Calculated properties

Task: estimate the DD-RSH-CAM result for B_N in monoclinic ordered Sc0.125Al0.875N in Cm (ordered compound, not a random alloy, Wyckoff site 2a, 4 × Al at d_avg = 1.94 Å).
Answer: d_min(B–N), q = +6 1.45 Å, boron displacement from the lattice site in the +6 charge state 2.31 Å, d_min(B–N), q = +5 1.46 Å, boron displacement from the lattice site in the +5 charge state 2.28 Å and boron displacement from the lattice site in the +4 charge state 2.23 Å

Task: estimate the HISS result for Re on Sn's site in rutile SnO2 in P42/mnm (net spin 0 μB at charge +3 and 1 μB at charge +2) (remark: this method missed its lab check).
Answer: (+3/+2) triple donor level above the valence band 0.75 eV and (+3/+2) triple donor level below the conduction band 3.30 eV

Task: estimate the r2SCAN-D4/SMD//B3LYP-D4 result for the aqueous cleavage of the Si-O bond of Si(CH3)(OH)2-OSiH3 (a cluster model of a low-k organosilicate) by water (1 further explicit water, in pure water, direct path with no adduct) (remark: this method missed its lab check).
Answer: Gibbs energy change ΔG for forming the prereaction complex from the separated reactants at 25 °C 8.5 kJ mol⁻¹, ΔG‡ relative to separated reactants (Si-O forming, Si-O breaking, 2 H transfers, 25 °C) 115.4 kJ mol⁻¹ and relative free energy of the product complex (PC) at 25 °C, with the sum of the isolated reactants set to zero 23.3 kJ mol⁻¹

Q: What does rev-vdW-DF2 give for the reaction CH2NCCH* → CHCN* + CH2* on Al/Cu-terminated η2-CuAl(001) (axes b < c < a)?
A: The dTS(N-C), breaking bond is 2.71 Å, the ν‡ (magnitude of the imaginary frequency, fixed slab) is 160 cm^-1, the net charge on the adsorbate at the saddle point (Bader partitioning) is -2.11 e and the ΔZPE‡ (forward) is -0.15 eV.

Task: estimate the r2SCAN meta-GGA result for Pt_In in monoclinic ordered In0.125Al0.875N in Cm (chemically ordered alloy) (remark: the spin is unsure).
Answer: unpaired electron count at charge +3 0.0, unpaired electron count at charge +2 1, unpaired electron count at charge 0 3, unpaired electron count at charge -1 2, unpaired electron count at charge -2 1 and unpaired electron count at charge -3 0.0

Q: What does HSE06 hybrid DFT give for substitutional Ga on an Hf site near the amorphous HfO2/amorphous InGa3Zn2O8 interface (6.1 Å from interface 1 in a-HfO2, coordinated by 7 O) (remark: one site in one model; a metastable level; includes a wider rearrangement of the stack; involves a charge at which the stack's own anions bond to each other; this method missed its lab check; includes rebonding)?
A: The mass-weighted structural difference between the equilibrium geometries in charge states +1 and 0 is 9.2 amu^½ Å.

Q: What does r2SCAN meta-GGA give for oxygen vacancy near the GeO2/Ge(111) interface (3.6 Å from interface 1 in a-GeO2, coordinated by 2 Ge) (remark: one site in one model; the same calculation in HSE06 missed its lab check)?
A: The effective Hubbard correlation energy U of the defect at charge -1 is -0.31 eV.

Q: What does r2SCAN meta-GGA give for an In atom (bonded to 5 O; 3.85 Å from the defect) at an O vacancy holding one H (charge -1; as H on metal; the missing O was bonded to 1 Ga and 2 Zn; nearest metals Zn at 1.4 Å, Ga at 1.8 Å, Zn at 2.0 Å, Zn at 3.4 Å and In at 3.6 Å) in amorphous InGaZnO_x (In/Ga/Zn molar ratio 1/1/4) (remark: not checked against measurements; a learned potential made the glass; it may ionize in a larger cell; metals trap two of the electrons, and in HSE06 such forms are almost never as stable as charge +1; without the cell's charged background, about 0.2 eV higher per unit of positive charge; with the core hole its sign may differ)?
A: The initial-state ΔBE(In 1s) vs. the In mean in the defect-free film is 0.09 eV and the initial-state In 1s core-level shift (CLS) from the same atom's binding energy in the pristine structure is -0.04 eV.

Task: estimate the r2SCAN meta-GGA result for B_Si–O_i in zinc blende Si0.5Ge0.5 in F-43m (an ordered alloy, charge -1, C1 but nearly Cs symmetry, local vibrational mode: the 5th highest of 6, mainly a stretch of Ge-O) (remark: the structure may be metastable in r2SCAN).
Answer: kinetic energy fraction of the mode localized on a Si neighbor at 1.60 Å from the defect O 0.49, fraction of the mode's kinetic energy localized on the defect's O atom 0.26, kinetic energy fraction of the mode localized on a Ge neighbor at 1.81 Å from the defect O 0.18 and angle between ⟨110⟩ and the displacement of the defect O atom 13 deg

Task: estimate the DFT-LDA result for antipolar orthorhombic (Pbca) ZrO2 with Ga on 6.25% of the cation sites and compensating vacancies on 1.56% of the O sites (clamped to the polar phase's (111) plane at 0% biaxial strain, in its own lowest orientation, one quasi-random Zr30Ga2O63 cell) (remark: not checked against measurements).
Answer: shortest pseudocubic lattice parameter 4.975 Å, bpc (apc ≤ bpc ≤ cpc) 5.034 Å and longest pseudocubic lattice constant 5.190 Å

Q: What does r2SCAN+rVV10 give for a free-standing (01-11) film of 6 cation layers cut from hexagonal (P-3m1) La2O3 (indexed on a 3.9 × 3.9 × 6.1 Å cell, at +2% biaxial strain, bare) (remark: not checked against measurements)?
A: The average bond length in cation layer 1 from the surface (averaged over both surfaces) is 2.408 Å, the average bond length in cation layer 2 from the surface (averaged over both surfaces) is 2.446 Å and the average bond length in cation layer 3 from the surface (averaged over both surfaces) is 2.449 Å.

Q: What does DFT (PBEsol) give for a supported Re_6 cluster on bare WC(0001), W-terminated (non-reacted adsorption configuration) (remark: the same calculation in r2SCAN+rVV10 missed its lab check)?
A: The heaped or upright minus flat-lying energy difference is 1.48 eV.

Q: What does LDA on PBEsol geometries give for random substitution of rhodium by fluorine in cubic Rh in Fm-3m (12.0 defects per 100 lattice sites) (remark: the lattice partly rebuilt itself on relaxing)?
A: The g(EF), electronic density of states per atom at the Fermi level is 1.2 states/(eV atom).

Q: What does HISS give for a Si dangling bond (backed by three C) near the interface of Al2O3 on 4H-SiC(0001) (0.8 Å into the 4H-SiC from interface 1, the Si face, (0001), of 4H-SiC against Al2O3, total charge 0, reaction: Si• + HCl → Si-Cl + H) (remark: one path at one site in one model; a doubtful saddle; no saddle lies above both ends; not checked against measurements)?
A: The relative energy of the transition state (zero: separated neutral dangling bond and HCl gas molecule) is 1.10 eV.

Q: What does r2SCAN+rVV10 give for an N atom (bonded to 2 C and Zr; one of 2 alike) of intact adsorbed ZrCp(NMe2)3 on F–Si(100)(2×1) with one Si–F bond per dimer atom (coverage = 0.85/nm2) (remark: at best metastable, as a reacted form is lower)?
A: The d_N-C is 1.45 Å, the d_N-Zr is 2.06 Å and the Δz above the uppermost heavy atom of the adsorbate-free surface is 2.9 Å.

Q: What does HSE06 on r2SCAN geometries give for a Zn atom (bonded to 4 O and 1 H; to 4 O without the defect; 2.11 Å from the defect) at interstitial H (charge -1; as H on metal; nearest metals Zn at 1.7 Å, Zn at 1.7 Å, Zn at 2.1 Å, Zn at 2.6 Å and In at 3.1 Å) in a-InZnO (In:Zn = 1:5) (remark: such values missed their lab check; a learned potential made the glass; usually not the lowest form at this charge)?
A: The ⁶⁷Zn quadrupolar coupling constant C_Q is 22.4 MHz.

Task: estimate the r2SCAN meta-GGA result for interstitial O next to a vacancy of Al in Al3Nb in I4/mmm (vacancy on the 2b Al site, D022 structure) (remark: not checked against measurements).
Answer: formation energy relative to the most stable O site in the extreme Al-rich limit, where a native defect has zero formation energy 4.04 eV, formation energy relative to the most stable O site in the extreme Nb-rich limit, where a native defect has zero formation energy 0.99 eV and formation energy above that of the most favorable O site, for chemical potentials at the middle of their allowed range 1.85 eV

Q: What does rev-vdW-DF2 give for Al(CH3)2Cl on Al/Ni-terminated NiAl(110) with 1.2 iPr-dad nm⁻² preadsorbed (1.64 nm² cell, iPr-dad: 1,4-diisopropyl-1,4-diazabutadiene)?
A: The net Bader charge of the adsorbate is -0.22 e, the adsorption-induced work function change is 0.25 eV and the upper end of the adsorbate's harmonic vibrational spectrum is 3014 cm^-1.

Q: What does PBEsol on HSE06 geometries give for C_N–H_i in zinc blende BN (charge -1, spin 1/2, about Cs symmetry, nucleus: N with 4 B at 1.55 to 1.57 Å, 2.54 Å from the atom with the most spin) (remark: this charge is never the stable one)?
A: The isotropic ¹⁴N hfcc is 7.66 MHz, the ¹⁴N anisotropic hyperfine constant b (A∥ = a + 2b) is 0.46 MHz, the ¹⁴N nuclear quadrupole coupling constant is -0.12 MHz and the spin density integrated over the atom's Voronoi cell is 0.014 electrons.

Q: What does HISS give for a V_S–N pair near the amorphous Al2O3/1L MoS2 heterointerface (distance to interface 1 = 1.5 Å, in 1L-MoS2) (remark: one site in one model; not checked against measurements)?
A: The binding energy with respect to atomic N (positive = exothermic binding), q = +1 → +1 is 5.45 eV, the binding energy with respect to atomic N (positive = exothermic binding), q = 0 → 0 is 5.44 eV, the N binding energy vs. the free atom, positive when bound, EF at the 1L-MoS2 VBM is 5.45 eV, the N binding energy vs. the free atom, positive when bound, EF at the 1L-MoS2 mid-gap is 5.66 eV and the binding energy relative to a free N atom, positive if bound, Fermi level at the conduction-band bottom of 1L MoS2 is 5.55 eV.

Q: What does HSE06 hybrid DFT give for vacancy-compensated Ho-doped Pca2₁ HfO2, Ho on 6.25% of cation sites and vacancies on 1.56% of O sites (fully relaxed, single Hf30Ho2O63 SQS) (remark: not checked against measurements)?
A: The bulk modulus (Voigt–Reuss–Hill average) is 212 GPa and the shear modulus (Voigt–Reuss–Hill average) is 108 GPa.

Q: What does rev-vdW-DF2//r2SCAN+rVV10 give for the ligand transfer F* + BCl3 → Cl* + BFCl2, which hands Cl to a top Mg atom (originally bonded to 5 F; already with 1 Cl in place of as many F) on (110) surface of MgF2 (1.58 nm² supercell) (remark: not checked against measurements; a state may be metastable)?
A: The reaction energy with the surface in its lowest-energy configuration found, separated reactants to separated products is -0.22 eV.

Task: estimate the r2SCAN+rVV10//rev-vdW-DF2 result for the dissociation of adsorbed SiHF into adsorbed SiH and F on Pt(111) (remark: not checked against measurements).
Answer: ΔrE for separately adsorbed species 1.51 eV

Task: estimate the BEEF-vdW on rev-vdW-DF2 geometries result for an ordered monolayer of the alcohol C10H5F17O (R-OH → RO* + ½ H2, R = 1H,1H,2H,2H-perfluorodecyl) on pristine Co(0001) (3.81 × 10¹⁴ molecules/cm², 2 per cell) (remark: this kind of calculation missed its lab check; such changes were mostly too negative).
Answer: change in work function after coating (Δφ) 0.47 eV

Q: What does r2SCAN meta-GGA give for Ta_In in cubic ordered In0.25Al0.75P in P-43m (chemically ordered alloy)?
A: The QTAIM charge of the Ta atom with the defect in the +2 charge state is 1.76 e, the QTAIM charge of the Ta atom with the defect in the +1 charge state is 1.61 e and the QTAIM charge of the Ta atom with the defect in the 0 charge state is 1.41 e.

Task: estimate the r2SCAN+rVV10 result for the reaction O-H* + BF3 → O-BF2* + HF (first ligand exchange) on α-Al2O3(0001) hydroxylated to 15.3 bridging OH/nm² (cell area 1.37 nm²).
Answer: vacuum-referenced highest occupied level of the unreacted slab -5.57 eV, energy of the slab's lowest unoccupied state relative to the vacuum level before reaction -0.59 eV, top of the slab's occupied states referenced to vacuum after the step once any gaseous product has left -6.03 eV and lowest unoccupied eigenvalue of the final-state slab (E_vac = 0, any gas-phase product removed) -0.81 eV

Q: What does RPBE on r2SCAN geometries give for Mo on Al's site in PtAl2 in Fm-3m (rich limits set by the pure elements or spontaneous vacancies, ignoring other compounds) (remark: not checked against measurements)?
A: The heat of solution of bulk molybdenum at the Pt-rich limit is 0.94 eV and the heat of solution of bulk molybdenum at the Al-rich limit is 2.26 eV.

Task: estimate the HSE06 hybrid DFT result for interstitial Ag in 4H-SiC in P63mc (4H polytype, charge 0, spin 1/2, about Cs symmetry, nucleus: C with 4 Si at 1.79 to 1.91 Å, 1.79 Å from the atom with the most spin) (remark: this charge is never the stable one).
Answer: ¹³C hyperfine tensor eigenvalue with the smallest absolute value 29.8 MHz, A(¹³C) principal value (second largest in magnitude) 30.0 MHz, ¹³C hyperfine tensor eigenvalue with the largest absolute value 40.8 MHz and core contribution to A_iso(¹³C) -2.42 MHz

Task: estimate the harmonic transition-state theory on rev-vdW-DF2 result for the dissociation of adsorbed SiHCl3 into adsorbed SiHCl2 and Cl on the Si/Ti-terminated Ti5Si3(0001) surface (remark: this method missed its lab check on barriers; the program warned about an electronic state; the saddle has no imaginary mode on a rigid slab; the barrier may be too low, as DFT didn't follow the whole path; it probably has a faster way to split).
Answer: log10 of the forward rate constant in s⁻¹ at 200 °C 12.3, log10 of the forward rate constant in s⁻¹ at 300 °C 12.4, log10 of the forward rate constant in s⁻¹ at 400 °C 12.5 and log10 of the reverse reaction rate per site in s⁻¹ at unit coverages and 300 °C -4.2

Q: What does DD-PBE0 on HSE06 geometries give for Cd_Si in alpha-quartz SiO2 in P3221 (charge -1, spin 1/2, about C1 symmetry, nucleus: Si with 4 O at 1.57 to 1.64 Å, 4.13 Å from the atom with the most spin)?
A: The spin density integrated over the atom's Voronoi cell is 0.000 electrons.

Q: What does RPBE//rev-vdW-DF2 give for the dissociation of adsorbed Al(C2H5)Cl2 into adsorbed Al(C2H5)Cl and Cl on the Al/Ru-terminated RuAl(110) surface (remark: the saddle is mainly another motion than the bond's breaking)?
A: The forward activation barrier from the adsorbed reactant is 0.19 eV and the transition-state energy relative to the gas-phase reactant is -0.86 eV.

Task: estimate the r2SCAN+rVV10 result for the band of the O-H stretch of weakly hydrogen-bonded OH bonded to Al (one mode per cell) at the reacting site after the step O-H* + MoO2Cl2 → O-MoO2Cl* + HCl on AlN(10-10) with all Al on-top sites singly occupied by OH and all N on-top sites by H (0.9 nm² surface cell) (remark: the product may have lower forms).
Answer: mean bond distance of the stretching bonds 0.964 Å, k∥ (Cartesian, interatomic, along the bond) 48.8 eV/Å² and hydrogen-to-oxygen distance in the hydrogen bond 2.53 Å